DFT results

CHC(O)CO(a) → CHC(C)O(a) + O(a) on the Ir(100) facet was studied in harmonic transition-state theory on RPBE//rev-vdW-DF2, where its log10 of the forward rate constant in s⁻¹ (200 °C) equals 3.1, its log10 of the forward rate constant in s⁻¹ (300 °C) equals 4.8, its log10 of the forward rate constant in s⁻¹ (400 °C) equals 5.9 and its log10 of the backward rate constant in s⁻¹ (300 °C, per site at unit coverages) equals 4.8. Within harmonic transition-state theory on rev-vdW-DF2, the elementary step Si₂H₆* + I* → SiH₃SiH₂* + HI* on TiSi(210) with Si termination (b < c < a setting) (remark: this method missed its lab check on barriers; an adsorbate has partly split; only an estimate, as no saddle converged) is found to have a log10 of the forward rate constant in s⁻¹ (200 °C, per site at unit coverages) of -0.3, a log10 of the forward rate constant in s⁻¹ (300 °C, per site at unit coverages) of 2.1 and a log10 of the forward rate constant in s⁻¹ (400 °C, per site at unit coverages) of 3.9. the reaction HCOOH* → HCOO* + H* on Ru(0001) precovered with 2.9 tmm per nm² (1.02 nm² cell, tmm: trimethylenemethane) was studied in harmonic transition-state theory on optB88-vdW//rev-vdW-DF2 (remark: the same calculation in rev-vdW-DF2 missed its lab check on clean surfaces' barriers; the barrier may be too high, as the path starts above the reactants' lowest state), where its log10 of the forward rate constant in s⁻¹ (200 °C) equals 10.0, its log10 of the forward rate constant in s⁻¹ (300 °C) equals 10.6, its log10 of the forward rate constant in s⁻¹ (400 °C) equals 11.1 and its log10 of the backward rate constant in s⁻¹ (300 °C, per site at unit coverages) equals 1.8. the reaction Rh(EtCp)(CO)2* → Rh(cyclo[C(CHCH3)CHCHCHCH])(CO)2* + H* on Rh(111) precovered with 1.3 (EtCp) per nm² (1.57 nm² cell) was studied in harmonic transition-state theory on r2SCAN+rVV10//rev-vdW-DF2 (remark: the same calculation in rev-vdW-DF2 missed its lab check on clean surfaces' barriers; the slab's lower magnetic state isn't used; may be too fast, as any rise to the separated fragments isn't counted), where its log10 of the forward rate constant in s⁻¹ (200 °C) equals 8.1, its log10 of the forward rate constant in s⁻¹ (300 °C) equals 8.9, its log10 of the forward rate constant in s⁻¹ (400 °C) equals 9.4 and its log10 of the reaction probability per collision from the gas (300 °C, if the layer doesn't block it) equals 0.0. Within harmonic transition-state theory on RPBE//rev-vdW-DF2, cyclo[CH₂CH₂CH₂CH₂CH](ads) → cyclo[CH₂CH₂CH₂CHCH](ads) + H(ads) over Al-terminated NiAl (100) is found to have a log10 of the forward rate constant in s⁻¹ (200 °C) of 3.6, a log10 of the forward rate constant in s⁻¹ (300 °C) of 5.3, a log10 of the forward rate constant in s⁻¹ (400 °C) of 6.5 and a log10 of the backward rate constant in s⁻¹ (300 °C, per site at unit coverages) of 2.3. the decomposition of SiClI₃* into SiClI₂* and I* over the Mo/Si-terminated (110) facet of MoSi₂ in its tetragonal phase was studied in harmonic transition-state theory on RPBE//rev-vdW-DF2 (remark: the barrier may be too low, as DFT didn't follow the whole path), where its log10 of the forward rate constant in s⁻¹ (200 °C) equals 9.4, its log10 of the forward rate constant in s⁻¹ (300 °C) equals 9.9, its log10 of the forward rate constant in s⁻¹ (400 °C) equals 10.3, its log10 of the backward rate constant in s⁻¹ (300 °C, per site at unit coverages) equals 2.2 and its log10 of the reaction probability per collision from the gas (300 °C) equals 0.0. Within harmonic transition-state theory on rev-vdW-DF2, the reaction MoCp(CO)2(NO)* → Mo(cyclo[CCHCHCHCH])(CO)2(NO)* + H* on Mo(321) precovered with 6.6 CO per nm² (1.67 nm² cell) (remark: this method missed its lab check on clean surfaces' barriers; may be too fast, as any rise to the separated fragments isn't counted) is found to have a log10 of the forward rate constant in s⁻¹ (200 °C) of -5.0, a log10 of the forward rate constant in s⁻¹ (300 °C) of -1.9, a log10 of the forward rate constant in s⁻¹ (400 °C) of 0.2 and a log10 of the reaction probability per collision from the gas (300 °C, if the layer doesn't block it) of 0.0. Within harmonic transition-state theory on r2SCAN+rVV10//rev-vdW-DF2, the SiH₂Cl₂* → SiH₂Cl* + Cl* step on a NiSi(111) slab with Ni/Si termination and 1.3 iPr-amd per nm² already adsorbed (1.54 nm² cell, iPr-amd: N,N'-diisopropylacetamidinate) (remark: the same calculation in rev-vdW-DF2 missed its lab check on clean surfaces' barriers) is found to have a log10 of the forward rate constant in s⁻¹ (200 °C) of 6.4, a log10 of the forward rate constant in s⁻¹ (300 °C) of 7.3, a log10 of the forward rate constant in s⁻¹ (400 °C) of 8.0, a log10 of the backward rate constant in s⁻¹ (300 °C, per site at unit coverages) of -4.1 and a log10 of the reaction probability per collision from the gas (300 °C, if the layer doesn't block it) of -4.0. Within harmonic transition-state theory on r2SCAN+rVV10//rev-vdW-DF2, the reaction Ti(CH3)Cl3* → Ti(CH3)Cl2* + Cl* on Al-terminated γ-TiAl(110) precovered with 6.6 C2H5 per nm² (1.37 nm² cell) (remark: the same calculation in rev-vdW-DF2 missed its lab check on clean surfaces' barriers; the surface itself rearranges; an adsorbed state may be short-lived; the barrier may be far too high, as the path may not begin at the reactant's lowest pose; the layer rearranges into a higher form than its reference, and a lower one may exist; may include a further rebuilding of the surface; the barrier may be far too high, as the top wasn't joined to the reactant; no saddle, as the path falls straight to the products; the slab's lower magnetic state isn't used; may be too fast, as any rise to the separated fragments isn't counted) is found to have a log10 of the forward rate constant in s⁻¹ (200 °C) of -7.4, a log10 of the forward rate constant in s⁻¹ (300 °C) of -4.6 and a log10 of the forward rate constant in s⁻¹ (400 °C) of -2.6. the reaction Al(C2H5)3* → Al(C2H5)2* + C2H5* on Al-terminated θ-CuAl2(001) precovered with 3.3 (Cp) per nm² (1.83 nm² cell) was studied in harmonic transition-state theory on RPBE//rev-vdW-DF2 (remark: the surface itself rearranges; the layer rearranges into a higher form than its reference, and a lower one may exist; the search may have missed a lower arrangement of the layer; the barrier may be far too high, as the top wasn't joined to the reactant; getting through the layer probably has a higher barrier; no saddle, as the path falls straight to the products; may be too fast, as any rise to the separated fragments isn't counted; the reactant is unbound in this method, so this means little), where its log10 of the forward rate constant in s⁻¹ (200 °C) equals -16.0, its log10 of the forward rate constant in s⁻¹ (300 °C) equals -11.4 and its log10 of the forward rate constant in s⁻¹ (400 °C) equals -8.1. Within harmonic transition-state theory on RPBE//rev-vdW-DF2, the reaction SiHF3* → SiHF2* + F* on Pt(111) (remark: it probably has a faster way to split; DFT didn't follow the whole path; the reactant is unbound in this method, so this means little) is found to have a log10 of the forward rate constant in s⁻¹ (200 °C) of -3.9, a log10 of the forward rate constant in s⁻¹ (300 °C) of -1.2 and a log10 of the forward rate constant in s⁻¹ (400 °C) of 0.6. the dissociation of adsorbed HfF₄ into adsorbed HfF₃ and F on the Hf/N-terminated HfN(100) surface was studied in harmonic transition-state theory on optB88-vdW//rev-vdW-DF2 (remark: the same calculation in rev-vdW-DF2 missed its lab check on barriers), where its log10 of the forward rate constant in s⁻¹ (200 °C) equals 0.3, its log10 of the forward rate constant in s⁻¹ (300 °C) equals 2.5, its log10 of the forward rate constant in s⁻¹ (400 °C) equals 4.1, its log10 of the backward rate constant in s⁻¹ (300 °C, per site at unit coverages) equals 4.9 and its log10 of the reaction probability per collision from the gas (300 °C) equals 0.0. the reaction (Cp)* → CHCHCHCHCH* on Cu(111) was studied in harmonic transition-state theory on RPBE//rev-vdW-DF2, where its log10 of the forward rate constant in s⁻¹ (200 °C) equals -9.0, its log10 of the forward rate constant in s⁻¹ (300 °C) equals -5.3, its log10 of the forward rate constant in s⁻¹ (400 °C) equals -2.7 and its log10 of the backward rate constant in s⁻¹ (300 °C) equals 8.9. Within harmonic transition-state theory on RPBE//rev-vdW-DF2, cleavage of Si₃H₈* into SiH₃SiHSiH₃* + H* on a NbSi₂(101̄2) slab terminated by Si and pre-covered by 7.8 CH₃ per nm² (1.53 nm² cell) (remark: the surface itself rearranges; it may split as it lands; the barrier may be too high, as the path starts above the reactants' lowest state; the layer rearranges into a higher form than its reference, and a lower one may exist; may include a further rebuilding of the surface; the reactant is unbound in this method, so this means little) is found to have a log10 of the forward rate constant in s⁻¹ (200 °C) of -14.4, a log10 of the forward rate constant in s⁻¹ (300 °C) of -10.1 and a log10 of the forward rate constant in s⁻¹ (400 °C) of -7.0. Within harmonic transition-state theory on RPBE//rev-vdW-DF2, cyclo[CH(CH₂CH₃)CH₂CH₂CH₂CH₂](ads) → cyclo[C(CH₂CH₃)CH₂CH₂CH₂CH₂](ads) + H(ads) over Al-terminated Ni₂Al₃ (101̄1) (remark: the reactant is unbound in this method, so this means little) is found to have a log10 of the forward rate constant in s⁻¹ (200 °C) of -5.9, a log10 of the forward rate constant in s⁻¹ (300 °C) of -2.7 and a log10 of the forward rate constant in s⁻¹ (400 °C) of -0.5. Within harmonic transition-state theory on rev-vdW-DF2, the reaction Hf(MeCp)(CH3)* → Hf(CH3)* + (MeCp)* on Si-terminated HfSi(210) (axes b < c < a) (remark: this method missed its lab check on barriers) is found to have a log10 of the forward rate constant in s⁻¹ (200 °C) of -10.2, a log10 of the forward rate constant in s⁻¹ (300 °C) of -6.2, a log10 of the forward rate constant in s⁻¹ (400 °C) of -3.3 and a log10 of the backward rate constant in s⁻¹ (300 °C, per site at unit coverages) of 6.2. Within harmonic transition-state theory on RPBE//rev-vdW-DF2, the reaction Al(CH₃CH(CH₂)CH₃)2(EtCp)* → Al(CH₃CH(CH₂)CH₃)(EtCp)* + CH₃CH(CH₂)CH₃* on Al-terminated RuAl(100) (remark: an adsorbate's ring lies on the surface, and has nearly left its metal) is found to have a log10 of the forward rate constant in s⁻¹ (200 °C) of 4.9, a log10 of the forward rate constant in s⁻¹ (300 °C) of 6.1 and a log10 of the forward rate constant in s⁻¹ (400 °C) of 6.9. the reaction NiCl2* + Si* → NiCl* + SiCl* on Ni-terminated δ-Ni2Si(100) (axes b < a < c) precovered with 13.4 Si per nm² (1.05 nm² cell) was studied in harmonic transition-state theory on RPBE//rev-vdW-DF2 (remark: the surface itself rearranges; it may split as it lands; the barrier may be too low, as DFT didn't follow the whole path; may be too fast, as any rise to the separated fragments isn't counted), where its log10 of the forward rate constant in s⁻¹ (200 °C, per site at unit coverages) equals 8.5, its log10 of the forward rate constant in s⁻¹ (300 °C, per site at unit coverages) equals 9.2 and its log10 of the forward rate constant in s⁻¹ (400 °C, per site at unit coverages) equals 9.6. Within harmonic transition-state theory on rev-vdW-DF2, the elementary step SiI* → I* + Si* on the (110) surface of CoSi₂ terminated by both Co and Si (remark: this method missed its lab check on barriers) is found to have a log10 of the forward rate constant in s⁻¹ (200 °C) of 8.5, a log10 of the forward rate constant in s⁻¹ (300 °C) of 9.3, a log10 of the forward rate constant in s⁻¹ (400 °C) of 9.8 and a log10 of the backward rate constant in s⁻¹ (300 °C, per site at unit coverages) of 9.9. AlH₂Br(a) → AlH₂(a) + Br(a) on the W(110) facet was studied in harmonic transition-state theory on optB88-vdW//rev-vdW-DF2 (remark: the same calculation in rev-vdW-DF2 missed its lab check on barriers), where its log10 of the forward rate constant in s⁻¹ (200 °C) equals 8.1, its log10 of the forward rate constant in s⁻¹ (300 °C) equals 9.0, its log10 of the forward rate constant in s⁻¹ (400 °C) equals 9.5, its log10 of the backward rate constant in s⁻¹ (300 °C, per site at unit coverages) equals 7.6 and its log10 of the reaction probability per collision from the gas (300 °C) equals 0.0. Within harmonic transition-state theory on RPBE//rev-vdW-DF2, surface reaction SiH₃N(CH₃)₂* → N(CH₃)₂* + SiH₃* over Si-terminated C54-phase TiSi₂(111) pre-covered by 1.7 adsorbed C₆H₆ per square nanometre (1.82 nm² cell) (remark: the barrier may be too high, as the path starts above the reactants' lowest state; may be too fast, as any rise to the separated fragments isn't counted) is found to have a log10 of the forward rate constant in s⁻¹ (200 °C) of 8.9, a log10 of the forward rate constant in s⁻¹ (300 °C) of 9.6 and a log10 of the forward rate constant in s⁻¹ (400 °C) of 10.0. the reaction cyclo[CH2CH2CH2CHCH]* → cyclo[CH2CH2CHCHCH]* + H* on Si/Ti-terminated Ti5Si3(0001) was studied in harmonic transition-state theory on r2SCAN+rVV10//rev-vdW-DF2 (remark: the same calculation in rev-vdW-DF2 missed its lab check on barriers; run without spin, with rev-vdW-DF2's change with spin added; the program warned about an electronic state), where its log10 of the forward rate constant in s⁻¹ (200 °C) equals 5.7, its log10 of the forward rate constant in s⁻¹ (300 °C) equals 7.0, its log10 of the forward rate constant in s⁻¹ (400 °C) equals 7.8, its log10 of the backward rate constant in s⁻¹ (300 °C, per site at unit coverages) equals -0.9 and its log10 of the reaction probability per collision from the gas (300 °C) equals 0.0. Within harmonic transition-state theory on rev-vdW-DF2, the reaction Si3H8* → SiH3SiH2SiH2* + H* on Si-terminated NiSi2(111) precovered with 5.2 CH2CHCH2 per nm² (1.15 nm² cell) (remark: this method missed its lab check on clean surfaces' barriers; the surface itself rearranges; the layer has a lower arrangement that the search missed; the search may have missed a lower arrangement of the layer; the barrier may be too low, as DFT didn't follow the whole path) is found to have a log10 of the forward rate constant in s⁻¹ (200 °C) of -7.7, a log10 of the forward rate constant in s⁻¹ (300 °C) of -4.3, a log10 of the forward rate constant in s⁻¹ (400 °C) of -1.8 and a log10 of the backward rate constant in s⁻¹ (300 °C, per site at unit coverages) of -4.0. Within harmonic transition-state theory on rev-vdW-DF2, the reaction Cu(acac)2* → Cu(CH3C(O)CHC(CH2)O)(acac)* + H* on Al/Cu-terminated η2-CuAl(001) (axes b < c < a) (acac: acetylacetonate) (remark: this method missed its lab check on barriers; it probably has a faster way to split) is found to have a log10 of the forward rate constant in s⁻¹ (200 °C) of 5.2, a log10 of the forward rate constant in s⁻¹ (300 °C) of 6.2, a log10 of the forward rate constant in s⁻¹ (400 °C) of 7.0, a log10 of the backward rate constant in s⁻¹ (300 °C, per site at unit coverages) of 0.6 and a log10 of the reaction probability per collision from the gas (300 °C) of 0.0. Co(CH₂CHCH₂)(CO)₃* → Co(CH₂CHCH)(CO)₃* + H* on Cl-precovered Co/Si-terminated CoSi(100) (6.4 Cl/nm²) (1.56 nm² cell) was studied in harmonic transition-state theory on r2SCAN+rVV10//rev-vdW-DF2 (remark: the same calculation in rev-vdW-DF2 missed its lab check on clean surfaces' barriers; the surface itself rearranges; the energy of spin polarization is rev-vdW-DF2's; the layer rearranges into a higher form than its reference, and a lower one may exist; the barrier may be too high, as the path starts above the reactants' lowest state; the slab's lower magnetic state isn't used; may be too fast, as any rise to the separated fragments isn't counted), where its log10 of the forward rate constant in s⁻¹ (200 °C) equals 7.1, its log10 of the forward rate constant in s⁻¹ (300 °C) equals 8.4 and its log10 of the forward rate constant in s⁻¹ (400 °C) equals 9.4. Within harmonic transition-state theory on optB88-vdW//rev-vdW-DF2, the reaction ZrCpCl3* + Al(CH3)3* → Al(CH3)3Cl* + ZrCpCl2* on Al-terminated D023-ZrAl3(110) (remark: the same calculation in rev-vdW-DF2 missed its lab check on barriers; only an estimate, as no saddle converged) is found to have a log10 of the forward rate constant in s⁻¹ (200 °C, per site at unit coverages) of 6.4, a log10 of the forward rate constant in s⁻¹ (300 °C, per site at unit coverages) of 7.5, a log10 of the forward rate constant in s⁻¹ (400 °C, per site at unit coverages) of 8.3 and a log10 of the backward rate constant in s⁻¹ (300 °C, per site at unit coverages) of 6.8.